DFT results

VPtS4 [C2/m], neutral S vacancy (next to 2 Pt and 1 V), 36-atom cell by r2SCAN+D3(BJ) => N(E) within ~0.4 eV of E_F 0.292 states/eV per atom, electron spin polarization in an energy window around E_F 56.02 %, net spin magnetisation per cell 6.441 μ_B, largest on-site spin moment 1.357 μ_B